Computed values

tetragonal MnHfAs2O8 (I-4m2) by r²SCAN+U => ratio of bulk modulus to shear modulus 2.31, longitudinal elastic wave velocity (vl) 6.58 km/s, shear-wave speed cs 3.44 km/s, mean sound velocity vm 3.85 km/s, Debye temperature 505 K, minimal lattice thermal conductivity (k_min) 1.5 W/m·K
hexagonal InPtHf (P-62c) by r²SCAN => density of states at the Fermi energy 0.33 per eV per atom
rhombohedral WCsBr6 (R3m) by r²SCAN+U+rVV10 => μ_W 0.75 μB
triclinic MgY3La2 (P-1) by r²SCAN => cell volume per atom 33.0 Å³/atom
monoclinic RuSe2Br6 (C2/m) by r²SCAN+rVV10 => heat of formation -0.23 eV/atom
orthorhombic Al4BaO7 (Pnma) by r²SCAN => valence-band separation Ev1 − Ev2 0.00 eV
trigonal HfGaLiCl6 (P-31c) by HSE06 => calculated smallest valence-to-conduction band separation at the same k-point 3.81 eV, calculated SOC-corrected band gap 3.49 eV, calculated direct band gap with SOC 3.75 eV
rhombohedral NaAlNbP3O12 (R3c) by r²SCAN => cell volume per atom 12.6 Å³/atom
rhombohedral Pb2AsAt (R-3m) by r²SCAN+rVV10 => mean Bader charge on lead atoms 0.72 e, mean Bader charge on arsenic atoms -0.95 e, mean Bader charge on astatine atoms -0.48 e
orthorhombic TaSrO2N (Ama2) by r²SCAN => calculated direct band gap with SOC 1.44 eV; vs observed: TaSrO2N (perovskite, I4/mcm): optical gap = 2.1 eV (powder, from absorption onset wavelength, diffuse reflectance)
monoclinic Ta2TeO8 (C2/m) by r²SCAN => mean Bader charge on tantalum atoms 2.99 e, mean Bader charge on tellurium atoms 3.65 e, mean Bader charge on oxygen atoms -1.20 e
monoclinic ReCsCl2F6 (P21/c) by r²SCAN => average atomic basin volume of cesium from Bader analysis 37.2 Å³, average atomic basin volume of rhenium from Bader analysis 10.1 Å³, average atomic basin volume of chlorine from Bader analysis 27.1 Å³, average atomic basin volume of fluorine from Bader analysis 16.7 Å³
orthorhombic Ag3NiY2 (Pmm2) by r²SCAN => lightness (L*) 81, a* 2, b* coordinate in CIELAB colour space 2, C* (CIELAB color) 3
cubic Mg3PbRb4F12 (Im-3m) by r²SCAN => valence-band separation Ev1 − Ev2 1.23 eV
Hf3Ru2Ag (P4/mmm) by r²SCAN => average atomic basin volume of hafnium from Bader analysis 13.8 Å³, average atomic basin volume of ruthenium from Bader analysis 21.5 Å³, average atomic basin volume of silver from Bader analysis 22.3 Å³
cubic Sr2BaO (Fd-3m) by r²SCAN+rVV10 => closest Sr–O contact distance 2.40 Å, closest Ba–Sr contact distance 4.61 Å
monoclinic Bi2TmK3S6 (C2/m) by r²SCAN+rVV10 => mean Bader charge on potassium atoms 0.80 e, mean Bader charge on thulium atoms 1.98 e, mean Bader charge on bismuth atoms 1.39 e, mean Bader charge on sulfur atoms -1.20 e
tetragonal TaNa2PN4 (I-4) by r²SCAN shifted to the HSE06 gap => direct absorption edge (α = 1 μm⁻¹) 4.41 eV, calculated offset of the absorption onset above the band gap 0.30 eV, direct absorption edge (α = 10 μm⁻¹) 4.52 eV, α at 589 nm (direct transitions only) 0.00 per μm, maximum theoretical PV efficiency for a 0.5-micrometer-thick absorber (direct absorption only) 0.0 %
tetragonal LiNH2 by r²SCAN => valence-band separation Ev1 − Ev2 0.07 eV
monoclinic UBa2As3 (C2/m) by r²SCAN+rVV10 => hole mass mh at 4 degrees from [10−1] 1.5 mₑ, hole mass mh at 3 degrees from [101] 2.3 mₑ, m*h,b 3.5 mₑ
monoclinic Mo2DySbO9 (C2/c) by r²SCAN => valence-band separation Ev1 − Ev2 0.00 eV
monoclinic PdCo3Sb8 (P2/m) by r²SCAN => interband imaginary permittivity ε″ at 0.5 eV 12, interband imaginary permittivity ε″ at 0.75 eV 10, interband imaginary permittivity ε″ at 1 eV 18, interband imaginary permittivity ε″ at 1.25 eV 27, interband imaginary permittivity ε″ at 1.5 eV 25, interband imaginary permittivity ε″ at 2 eV 25
monoclinic UCuBr6 (C2) by r²SCAN+rVV10 => heat of formation -1.18 eV/atom
monoclinic Mn5Co3O16 (Cm) by r²SCAN+U => hole mass 2° off the a-axis 3.4 mₑ, m*h,b 6.0 mₑ, m* of holes at 2° from the normal to (001) 35 mₑ